First-principles data

1. V_S + Cl near the interface of amorphous HfO2 on single-layer WS2, 1.5 Å into the monolayer WS2 from interface 1: TASK (remark: one site in one model; one charge is only metastable; includes a wider rearrangement of the stack; its depth differs with its charge; the same calculation in HSE06 missed its lab check) Fermi level at the -2/-3 charge-state crossover, relative to the monolayer WS2 VBM 2.07 eV